We ran HSE06+D3(BJ) on a Bi substitutional on Sb (site 1 of 3) in SbTe (space group P3̄m1, no. 164) (site fraction 1/24) and found that its computed energy separation between the highest filled and lowest empty states is 0.035 eV. We ran DSH on a neutral B interstitial in Sr2H3B5O11 (space group C2) (42-atom cell) and found that its computed energy separation between the highest filled and lowest empty states is 4.747 eV, its cell spin magnetic moment is 1 μB and its largest local magnetic moment (spin contribution) is 0.313 μB.